Calculated properties

FeCoAg2O4 (space group #166); r2SCAN+U; total magnetic moment per atom: 0.00 Bohr magnetons per atom
Lu4Sr3O9 (space group #155); r2SCAN; total magnetic moment per atom: 0.00 Bohr magnetons per atom
SnBaO3 (space group #194); HSE06; total magnetic moment per atom: 0.00 Bohr magnetons per atom
GaScCu2O4 (space group #164); r2SCAN+U; total magnetic moment per atom: 0.00 Bohr magnetons per atom
GaZn2PN4 (space group #121); HSE06; total magnetic moment per atom: 0.00 Bohr magnetons per atom
MnSiP5 (space group #8); r2SCAN; total magnetic moment per atom: 0.00 Bohr magnetons per atom
Pt2PdTa (space group #139); r2SCAN; total magnetic moment per atom: 0.00 Bohr magnetons per atom
SnRaSeS2 (space group #62); HSE06+D3; total magnetic moment per atom: 0.00 Bohr magnetons per atom
NiZrB2O6 (space group #148); r2SCAN+U; total magnetic moment per atom: 0.00 Bohr magnetons per atom
Au2Pd4Ag4Po4Te7 (space group #164); r2SCAN+rVV10; total magnetic moment per atom: 0.00 Bohr magnetons per atom
LiCu2VS4 (space group P-42m); r2SCAN; total magnetic moment per atom: 0.00 Bohr magnetons per atom
Fe2O3 (space group #58); r2SCAN+U; total magnetic moment per atom: 0.00 Bohr magnetons per atom; vs measured: Fe2O3 (γ (maghemite)): saturation moment per atom 0.478 μB (0 K)
Mg5Bi4Y15AsSe15 (space group #166); r2SCAN+rVV10; total magnetic moment per atom: 0.00 Bohr magnetons per atom
Al2CaSb2 (space group #166); r2SCAN+rVV10; total magnetic moment per atom: 0.00 Bohr magnetons per atom
Sr2TiWN4 (space group P4mm); r2SCAN; total magnetic moment per atom: 0.00 Bohr magnetons per atom
Nb2ON2F (space group #65); r2SCAN; total magnetic moment per atom: 0.00 Bohr magnetons per atom
NaScSe2O6 (space group #147); r2SCAN+rVV10; total magnetic moment per atom: 0.00 Bohr magnetons per atom
TiMgDy2O6 (space group #14); r2SCAN+rVV10 (remark: 4f moments left out); total magnetic moment per atom: 0.00 Bohr magnetons per atom
W2InKO8 (space group #164); r2SCAN; total magnetic moment per atom: 0.00 Bohr magnetons per atom
Co4Ca3Ge4 (space group #217); r2SCAN; total magnetic moment per atom: 0.00 Bohr magnetons per atom
BiTeI (space group #216); r2SCAN+rVV10; total magnetic moment per atom: 0.00 Bohr magnetons per atom
Pm3Pd20P7 (space group Fm-3m); r2SCAN (remark: 4f moments left out); total magnetic moment per atom: 0.00 Bohr magnetons per atom
TiV3Mo2Si2 (space group C2); r2SCAN; total magnetic moment per atom: 0.06 Bohr magnetons per atom
TiNaO2 (space group #194); r2SCAN (remark: the magnetic order is undecided); total magnetic moment per atom: 0.00 Bohr magnetons per atom